DFT results

* TaRhNi₄ (F4̄3m): PBEsol volume per atom 11.8 Å3/atom
* NbCoCuAl (F4̄3m): r2SCAN volume per atom 13.3 Å3/atom
* K₂HgBr₃Cl (Cm): PET-OMat-S+D3(BJ) (machine-learned potential) E_form -1.48 eV per atom
* Cd₄As₃P₅ (P2): PBEsol (remark: doubtful) hole eff. mass (directional harmonic avg.) 0.195 m₀
* NaLaHf₂O₆ (R3): MS1 effective mass of electrons 1.73 m₀
* ScRu₂RhB₂ (Cmmm): PBEsol lowest optical phonon frequency at Γ (imaginary shown as negative) -40.59 cm^-1
* Ag3TaSSe3 (R3m): r2SCAN lattice constant a 8.639 Å, c-axis lattice parameter 11.00 Å, mass density 5.421 g/cm^3, average nearest-neighbor distance 2.455 Å
* NbVMo (P3m1): MS-PBEl volume per atom 15.6 Å3/atom
* CdHfO₃ (cadmium hafnate) (R3̄), +2.4% biaxial strain in the (10-10) plane, other dimensions held: PBEsol calculated minimum vertical band gap 2.782 eV
* NiSn₄ (Fmmm): LDA volume per atom 22.5 Å3/atom
* IrAg₂CuAl₄ (P3m1), +1.6% uniaxial strain along [11-20], other dimensions held: PBEsol (remark: without LO-TO splitting) maximum zone-center phonon frequency (no LO-TO splitting) 367 cm^-1
* scheelite SrWO4 (I41/a), +0.8% uniaxial strain along [110]: TASK calculated minimum vertical band gap 5.501 eV
* HfSnSe₂Te₂ (Pm): rVV10 lowest optical phonon frequency at Γ (imaginary shown as negative) 46.74 cm^-1
* CaCdSe₂ (R3̄m): PBEsol lowest optical phonon frequency at Γ (imaginary shown as negative) 88.55 cm^-1, average ε∞ 7.698, isotropically averaged refractive index n(λ → ∞) 2.775
* KHSe (I4mm): rev-vdW-DF2 E_form -0.66 eV per atom; vs expt.: KHSe (R-3m): formation enthalpy = -35.9 kcal/mol (298 K)
* Rb₂LiTcO₄ (I4̄): PBEsol lowest optical phonon frequency at Γ (imaginary shown as negative) 75.31 cm^-1
* Sr₄ZnCd (Cmmm): r2SCAN electronic DOS in a window of about ±0.4 eV centered on the Fermi energy 0.852 states/eV per atom, highest zone-center phonon frequency of the computed cell 120.0 cm^-1
* ZnTiO₃ (zinc metatitanate) (Cmc2₁), +3% uniaxial strain along [010], other dimensions held: rigid-ion Morse (force field) (remark: doubtful: it relaxed to a cell whose proportions differ from the given one's by over 8%) E(ε) − E(0) 8.849 meV/atom, axial stress under uniaxial loading (tensile positive) 8.800 GPa
* half-Heusler MnCoTe: PBEsol volume per atom 16.0 Å3/atom
* KAgNaIrH₆ (F4̄3m): LDA average ε∞ 5.052, isotropically averaged refractive index n(λ → ∞) 2.248, optical anisotropy Δn (ne − no) 0.000
* Ba₂LaTaO₆ (C2/m): r2SCAN lattice constant a 10.53 Å, b-axis lattice constant 6.094 Å, c-axis lattice parameter 6.169 Å, mass density 7.083 g/cm^3, average nearest-neighbor distance 2.180 Å, cell angle beta (conventional cell) 125.1 degrees
* Ba₃As₂P (P6̄2m): B1WC calculated E_gap 1.10 eV
* MnRhPtGa (F-43m), on the lattice of MnRhPtAl: PBEsol magnetic moment per atom 1.13 Bohr magnetons per atom
* Nb2RuMo (Pmmm): vdW-DF2 volume per atom 17.4 Å3/atom
* Hf2GeN (P63/mmc), +2.4% biaxial strain in the (0001) plane: rev-vdW-DF2 (remark: doubtful) E(ε) − E(0) 9.973 meV/atom
* Be₂ZnCdS₄ (Pm), on the lattice of Be2ZnCdSe4: PBEsol (remark: without LO-TO splitting) maximum zone-center phonon frequency (no LO-TO splitting) 480 cm^-1
* ZrVRu₂ (P4/mmm): MACE-MPA-0 (machine-learned potential) E_form -0.34 eV per atom
* YPd₂Al₃ (P6/mmm), -1.5% biaxial strain in the (10-10) plane: HISS calculated E_gap 0.00 eV
* ScCo (Pm3̄m): r2SCAN E_form -0.32 eV per atom
* CsRbIn₂I₆ (Cm), on the lattice of CsRbIn2Br6: PBEsol lowest optical phonon frequency at Γ (imaginary shown as negative) 20.52 cm^-1, average ε∞ 4.519, isotropically averaged refractive index n(λ → ∞) 2.126
* Ru₄Al₃In₉ (P1), +2.4% biaxial strain in the (001) plane, other dimensions held: rev-vdW-DF2 (remark: doubtful: the gap is so narrow that the bands may be crossed or inverted) calculated minimum vertical band gap 0.504 eV
* scheelite-type zirconium germanate, -0.75% biaxial strain in the (001) plane: PET-MAD-S 1.6 (machine-learned potential) E(ε) − E(0) 1.763 meV/atom, mean biaxial stress (tension positive) -3.630 GPa